{"compound": "ZnAl₂S₄ (zinc thioaluminate)", "space_group": "P2₁", "system": "P at the S position", "method": "the study of a defect in HSE06 (on r2SCAN's structures)", "EC − ED (HSE06) [eV]": 3.78, "defect acceptor ionization energy EA − EV calculated with HSE06 [eV]": 0.52, "distance of the deepest charge transition level from the closer band edge, calculated with HSE06 [eV]": 0.52}